1. HgIn3Ge3TaO14 in R-3m: HSEsol volume 10.8 Å³ per atom
2. Ba2Sc8Ni7Sb8S2 in P-4m2: PBEsol formation energy -1.10 eV per atom
3. monoclinic BaBi2Ru8O24 in Cm, no. 8: r2SCAN+rVV10 exfoliation energy 22.1 meV/Å²
4. La4SbO4Cl2 in I4/mmm: r2SCAN+rVV10 mean surface energy of the equilibrium shape 0.62 J/m², share of the equilibrium shape on its main form of face 46 %, flatness of the equilibrium shape 2.32, elongation of the equilibrium shape 1, sphericity of the equilibrium shape 0.80, formation energy of a 5 nm particle -3.191 eV per atom
5. (1 0 -1)-oriented triclinic Pb15RhS32 surface in P1, no. 1: r2SCAN surface energy 0.32 J/m²
6. (0 1 1)-oriented orthorhombic Cs3CaSn2Br9 surface in Pnma, no. 62, same facet, different termination: r2SCAN+rVV10 (remark: perhaps lowered by a distortion) surface energy 0.28 J/m²
7. (1 1 1)-oriented cubic LiAlC surface in F-43m, no. 216: r2SCAN (remark: may be polar) surface energy 1.97 J/m²
8. NbWO5 in C2/m: r2SCAN+U bulk modulus 166 GPa
9. (4 2 -1)-oriented monoclinic Gd2MoO6 surface in C2/c, no. 15: HSE06, as a correction to r2SCAN+rVV10 ionisation energy by HSE06 7.01 eV, electron affinity by HSE06 at the most stable face 3.61 eV
10. rhombohedral Ca4CdS5 in R-3m, no. 166: r2SCAN density 3.19 g/cm³, cohesive energy 4.52 eV/atom
11. trigonal PbZnO2 in P-3m1, no. 164: r2SCAN formation energy -1.38 eV per atom
12. monoclinic Mg3TeSe2 in Cc, no. 9: r2SCAN+rVV10 formation energy -1.30 eV per atom